Simulation summary

1. β-BeO: DFT (LDA) average high-frequency dielectric constant 3.022, orientationally averaged refractive index in the long-wavelength limit 1.738, birefringence n∥ − n⊥ relative to the optic axis -0.014 [measured: BeO (P63mc): electronic permittivity 2.95 (square of refractive index), refractive index 1.73; BeO (bromellite, P63mc): size of the birefringence 0.015 (at 589 nm)]
2. Rh5Ag [Cmmm]: DFT-HSE06 N(E) within ~0.2 eV of EF 1.034 states/eV per atom
3. K2NiF4-type Ba2ZrO4: DFT-HSE06 calculated minimum direct energy gap 4.820 eV, orientationally averaged effective hole mass (harmonic average) 1.476 m0
4. BaIrGeO6 [P312]: TM enthalpy of formation -1.6 eV/atom
5. Al5N3P2 [I4/mmm]: r2SCAN+D4 N(E) within ~0.2 eV of EF 0.144 states/eV per atom
6. RbZnCoH6 [P312]: DFT (LDA) Debye temperature from elastic constants 343.1 K
7. CrS [P63/mmc]: DFT (LDA) (remark: not the ground state; doubtful: it relaxed to a cell whose proportions differ from the given one's by over 8%) enthalpy of formation -0.6 eV/atom [measured: CrS (phase not stated): formation enthalpy -155.7 kJ/mol (298 K)]
8. Li2MnSiSe4 [I-4]: PET-OMat-S (machine-learned potential) enthalpy of formation -0.8 eV/atom
9. β-Ge3N4, [1-100], [11-20] shear strain component = +2.4%: DFT-r2SCAN effective mass of electrons 0.25 m0
10. ordered Cd0.25Hg0.75S [R3m], uniaxially strained by +2.4% along [1-100]: PBE0 calculated bandgap 1.2 eV
11. Y2ScIrAl3Sn2 [Amm2]: SevenNet-0 (machine-learned potential) (remark: without LO-TO splitting) highest phonon wavenumber at q = 0 (without LO–TO splitting) 330 1/cm
12. ordered Sr3Al0.5In0.5O [Fm-3m], +0.75% isotropic strain within the (001) plane: DFT-PBEsol volume per atom 27 Å3/atom